Task: estimate the hybrid DFT (HSE06) result for MoIr3Ni2 [C2/m].
Answer: atomic volume 13.1 A^3/atom